Simulation summary

compound, space group, theory, net magnetic moment [μB/atom]
Tl2Ag2GeTe4, Fmm2, r2SCAN, 0.00
ThNi4B, P6/mmm, r2SCAN, 0.00
Hf5NbSi4, P4/m, r2SCAN, 0.00
Pd3Te4, P-3m1, r2SCAN, 0.00